gaseous GeCl3(NH2)⁺ (doublet, cation of: aminotrichlorogermane) was studied in ωB97X-D3(BJ), where its q_Hirshfeld(Ge) equals 0.52 e, its minimum Hirshfeld charge on a single Cl atom equals 0.00 e, its most positive Hirshfeld charge on a single Cl atom equals 0.01 e, its Hirshfeld charge of the amido ligand equals 0.46 e, its Hirshfeld N_α − N_β for the Ge atom equals 0.03 and its lowest Hirshfeld spin population on a single Cl atom equals 0.00.

gaseous GeCl3(OPh)⁻ (doublet, anion of: trichloro(phenoxy)germane) was studied in ωB97X-D3(BJ), where its q_Hirshfeld(Ge) equals 0.31 e, its minimum Hirshfeld charge on a single Cl atom equals -0.34 e, its most positive Hirshfeld charge on a single Cl atom equals -0.26 e, its Hirshfeld charge on the phenoxo ligand equals -0.40 e, its Hirshfeld N_α − N_β for the Ge atom equals 0.42 and its lowest Hirshfeld spin population on a single Cl atom equals 0.08.

Within ωB97X-D3(BJ), gaseous GeCl2(OMe2)⁻ (doublet, in loosely held pieces, anion of: dichloro(dimethyl ether)germanium) is found to have a q_Hirshfeld(Ge) of -0.17 e, a Hirshfeld partial charge on each chlorine atom of -0.36 e, a Hirshfeld N_α − N_β for the Ge atom of 0.84 and a Hirshfeld N_α − N_β for each Cl atom of 0.07.

Within ωB97X-D3(BJ), gaseous GeMe3(CH2Ph) (name: (benzyl)trimethylgermane) is found to have a q_Hirshfeld(Ge) of 0.40 e, a Hirshfeld charge on each CH3 ligand of -0.10 e and a Hirshfeld charge on the benzyl ligand of -0.11 e.

Within ωB97X-D3(BJ), gaseous GeEt2Cl2⁺ (doublet, cation of: dichlorodiethylgermane) is found to have a q_Hirshfeld(Ge) of 0.50 e, a least positive Hirshfeld charge on one ethyl ligand of 0.17 e, a most positive Hirshfeld charge on one ethyl ligand of 0.39 e, a Hirshfeld partial charge on each chlorine atom of -0.03 e, a Hirshfeld N_α − N_β for the Ge atom of 0.16 and a lowest Hirshfeld spin population on one ethyl ligand of 0.12.

gaseous GeEt3⁻ (singlet, anion of: triethylgermanium) was studied in ωB97X-D3(BJ), where its q_Hirshfeld(Ge) equals -0.11 e and its net Hirshfeld charge on each C2H5 ligand equals -0.30 e.

Within ωB97X-D3(BJ), gaseous GeMe2(NH2)2 (name: diaminodimethylgermane) is found to have a q_Hirshfeld(Ge) of 0.47 e, a Hirshfeld charge on each CH3 ligand of -0.07 e and a Hirshfeld charge on each NH2 ligand of -0.16 e.

Within ωB97X-D3(BJ), gaseous GeH(SiH3)⁻ (doublet, anion of: hydrido(silyl)germanium) is found to have a q_Hirshfeld(Ge) of -0.46 e, a Hirshfeld (stockholder) charge of the terminal H directly attached to the central Ge of -0.15 e, a silyl group charge (Hirshfeld) of -0.38 e, a Hirshfeld N_α − N_β for the Ge atom of 0.82, a net Hirshfeld spin population at the lone H ligand of the central Ge of 0.03 and a Hirshfeld-partitioned spin population of the silyl substituent of 0.15.

gaseous GeMe3(OMe)⁺ (doublet, cation of: methoxytrimethylgermane) was studied in ωB97X-D3(BJ), where its q_Hirshfeld(Ge) equals 0.54 e, its Hirshfeld charge on each CH3 ligand equals 0.04 e, its total Hirshfeld charge of the OCH₃ ligand equals 0.37 e, its Hirshfeld N_α − N_β for the Ge atom equals 0.01, its unpaired spin population on each methyl ligand from Hirshfeld analysis equals 0.02 and its OCH3 group spin population (Hirshfeld) equals 0.93.

gaseous GeH3(NHtBu) (name: (tert-butylamino)germane) was studied in ωB97X-D3(BJ), where its q_Hirshfeld(Ge) equals 0.32 e, its least positive Hirshfeld partial charge on a single terminal hydrogen at the germanium center equals -0.08 e, its most positive charge from Hirshfeld population analysis for a terminal hydrogen attached to the germanium centre equals -0.07 e and its Hirshfeld charge on the tert-butylamido ligand equals -0.11 e.

Within ωB97X-D3(BJ), gaseous GeCl3Br (name: bromotrichlorogermane) is found to have a q_Hirshfeld(Ge) of 0.40 e, a Hirshfeld partial charge on each chlorine atom of -0.11 e and a q_Hirshfeld(Br) of -0.07 e.

gaseous GeCl2(C2H4)⁻ (doublet, anion of: dichloro(ethylene)germanium) was studied in ωB97X-D3(BJ), where its q_Hirshfeld(Ge) equals 0.04 e, its minimum Hirshfeld charge on a single Cl atom equals -0.37 e, its most positive Hirshfeld charge on a single Cl atom equals -0.35 e, its net charge on the bound ethylene molecule from Hirshfeld population analysis equals -0.32 e, its Hirshfeld N_α − N_β for the Ge atom equals 0.14 and its Hirshfeld N_α − N_β for each Cl atom equals 0.01.

gaseous GeEt⁻ (triplet, anion of: ethylgermanium) was studied in ωB97X-D3(BJ), where its q_Hirshfeld(Ge) equals -0.61 e, its Hirshfeld charge on the ethyl group equals -0.39 e, its Hirshfeld N_α − N_β for the Ge atom equals 1.77 and its Hirshfeld spin population on the ethyl ligand equals 0.23.

Within ωB97X-D3(BJ), gaseous GeMe3F⁺ (doublet, cation of: fluorotrimethylgermane) is found to have a q_Hirshfeld(Ge) of 0.64 e, a least positive methyl ligand charge (Hirshfeld) of 0.11 e, a max. Hirshfeld charge on one Me ligand of 0.33 e, a q_Hirshfeld(F) of -0.19 e, a Hirshfeld N_α − N_β for the Ge atom of 0.17 and a lowest Hirshfeld spin population among the CH3 ligands of 0.06.

Within ωB97X-D3(BJ), gaseous GeH(NH2)2⁻ (singlet, anion of: diamidohydridogermanium) is found to have a q_Hirshfeld(Ge) of -0.16 e, a Hirshfeld (stockholder) charge of the terminal H directly attached to the central Ge of -0.17 e and a Hirshfeld charge on each NH2 ligand of -0.34 e.

gaseous GeH3(OMe)⁻ (doublet, anion of: methoxygermane) was studied in ωB97X-D3(BJ) (remark: the ion is at best metastable), where its q_Hirshfeld(Ge) equals -0.07 e, its least positive Hirshfeld partial charge on a single terminal hydrogen at the germanium center equals -0.19 e, its most positive charge from Hirshfeld population analysis for a terminal hydrogen attached to the germanium centre equals -0.13 e, its total Hirshfeld charge of the OCH₃ ligand equals -0.47 e, its Hirshfeld N_α − N_β for the Ge atom equals 0.59 and its minimum Hirshfeld N_α − N_β for one terminal H on the central Ge equals 0.01.